## TiWN2 [P-6m2], +2% biaxial strain in the (0001) plane, other dimensions held
PBEsol+SOC results
average band velocity magnitude at EF: 2.563 10⁵ m/s

## ScAl3C3 [P6_3/mmc]
r2SCAN results
unit cell dimension a: 3.346 Å
cell length c: 16.72 Å
crystallographic density Dx: 3.317 g/cc
mean nearest-neighbour distance: 2.060 Å
experiment: a = 3.355, c = 16.776 Å

## Sb2Te3, two-dimensional structure, -0.5% in-plane biaxial strain
HSE06 results
calculated smallest direct gap: 1.149 eV

## InGaAl2N4 [Pmm2]
PBE results
calculated smallest direct gap: 1.198 eV

## WMoS4 [R3m]
PBE+D3(BJ) results
mean atomic volume: 17.3 A^3/atom

## rutile TiO2
HSE06 results
calculated smallest direct gap: 3.209 eV
experiment: smallest direct gap 3.2 eV (rutile)

## Hg4STe3 [Pmm2]
PBEsol results
formation energy from the elements: -0.13 eV atom⁻¹

## CoCd8In3 [P6_3mc]
PBE results
largest local magnetic moment (spin contribution): 0.110 Bohr magnetons